{"formula": "baddeleyite-type HfO2", "case": "C-for-O substitution paired with a Ta-for-Hf substitution (CO–TaHf), in its lowest form at each charge", "xc": "DD-r2SCAN", "remark": "not checked against measurements", "P_min (q = -1, EF at VBM), lowest principal value of the elastic dipole tensor Pij (P > 0 for expansion) [eV]": -0.9, "middle principal elastic dipole moment at charge -1, Fermi level at VBM (sign convention: positive expands the crystal) [eV]": 2.9, "largest eigenvalue of the defect force-dipole tensor at charge -1, with the Fermi level at the valence band edge (positive when the defect expands the lattice) [eV]": 6.6}
{"formula": "monoclinic ZrO2", "sg": "P21/c", "case": "Ta on Zr's site next to interstitial H, in its lowest form at each charge", "xc": "DD-r2SCAN", "remark": "not checked against measurements", "lowest principal value of the force dipole tensor at defect charge q = 0 (positive when it dilates the crystal) [eV]": -6.2, "intermediate principal elastic dipole component, charge 0 (sign convention: positive = expansive) [eV]": -2.6, "elastic dipole tensor, max. principal value (q = 0, > 0 for expansion) [eV]": -1.3}